Simulation summary

HfPb3O8 [Immm] by HSE06 (remark: doubtful: the cell and its end members may not have kept one structure) → energy of mixing from PbO2 and HfO2 in the P42/mnm structure 18.61 meV/atom